Calculated properties

- orthorhombic K2MnNaO4 [Fddd], (001)-oriented surface, top layer K, then Na, from the bulk band edges: r2SCAN+U ionization potential (IP) 3.57 eV
- monoclinic O7Sc2Ti2 [C2/m], (110)-oriented surface, top layer O, then O and Sc: r2SCAN out-of-plane displacement of outer oxygen atoms (positive away from the slab centre) -0.04 Å
- Mg0.625Cr0.375S [Fm-3m], configurationally random alloy: r2SCAN site-averaged size of the atomic-sphere spin moment on chromium 3.45 μ_B
- orthorhombic Cr6Ge6Y [Amm2], (100)-oriented surface, top layer a half layer of YGe2, then 3 Cr: r2SCAN workfunction 4.08 eV